Within MACE-MPA-0 (machine-learned potential), orthorhombic SbGaNAs in Pmm2 (remark: doubtful: it relaxed to a cell whose proportions differ from the given one's by over 8%; without LO-TO splitting) is found to have a top optical phonon of 385 cm⁻¹.
Within LDA, rock-salt LiCl in Fm-3m (-3% biaxial strain in the (110) plane) is found to have an energy relative to the unstrained cell of 8.270 meV/atom and a mean in-plane stress, positive in tension of -3.004 GPa.